crystal, symmetry, method, result
Cu5Al(11-20) surface, P-62m, r2SCAN, surface energy per unit area 1.6 J m-2
Cu8Au2Si, C2/m, r2SCAN, ΔE_F* (r2SCAN) -0.745 eV